formula; system; method; remark; result
SrF2(111) surface; reaction Sr* + 2 F* + 2 NH3(g) → Sr vacancy + SrF2(NH3)2(g) at a top Sr atom (originally bonded to 7 F), 1.29 nm² slab cell; r2SCAN+rVV10; not checked against measurements; overall reaction energy per atom removed 5.11 eV
V-doped Si3Ge (P-4m2, 6.25% of Ge sites substituted, 7.5×10²⁰ cm⁻³); non-SOC calculation, ordered alloy host at its undoped r2SCAN lattice constants, periodic neutral impurity array; HSE06 on r2SCAN geometries; not checked against measurements; "M_tot per dopant 1 Bohr magnetons; spin magnetic moment at the V site 1.49 Bohr magnetons; magnetic moment on the atoms neighboring V -0.20 Bohr magnetons"
Ca-doped ZnO (P63mc, 1.39% of Zn sites substituted, 5.9×10²⁰ cm⁻³); periodic neutral impurities, r2SCAN lattice of the undoped host, spin-orbit coupling neglected; r2SCAN; not checked against measurements; "VBM shift upon doping, with host-core alignment -0.002 eV; spectral weight PKm(k) of the valence band edge state 98 %; fraction of the valence band edge state on calcium 0.1 %; change in CBM energy due to doping, with the host atom cores as reference 0.042 eV; spectral weight retained by the conduction band edge 98 %; Ca character of the CBM 0.3 %"
amorphous oxide with a metal composition of In:Ga:Zn = 10:1:1; "O atom (of a hydroxyl; neighbours In at 2.14 Å (which has 5 O), In at 2.20 Å (6 O); H at 0.977 Å; 0.98 Å from the defect) at interstitial H (charge +1; as a hydroxyl; nearest metals In at 2.6 Å, Ga at 2.7 Å, In at 2.7 Å, In at 3.3 Å and In at 3.4 Å)"; r2SCAN ΔSCF; "a learned potential made the glass; includes a lasting rearrangement of the glass; without the cell's charged background, about 0.2 eV higher per unit of positive charge"; O 1s core-level binding energy shift relative to the O average in the defect-free film 1.53 eV